Simulation summary

r2SCAN gives the Co impurity in the coherent twin boundary (Σ3 [1-10](111) symmetric tilt) of FCC Ir (solute coverage 1.3 atoms/nm²) (remark: this method missed its lab check) an E_seg at the most stable site (reference: most stable site in bulk Ir, negative = bound) of -0.11 eV.